InAlO3 [P63/mmc] by r²SCAN → volume 10.9 Å³ per atom
rhombohedral Ca2Ni3Rh [R-3m] by PBEsol → volume 15.3 Å³ per atom